Calculated properties

[DFT (PBE)] WMoN2 [No. 187], -1% biaxial strain in the (0001) plane: mean density of states in a window of roughly ±0.2 eV centred on EF = 0.564 states/eV per atom, average Fermi velocity = 6.165 10⁵ m/s, energy relative to the unstrained structure = 4.172 meV atom⁻¹, average in-plane stress (tensile positive) = -6.471 GPa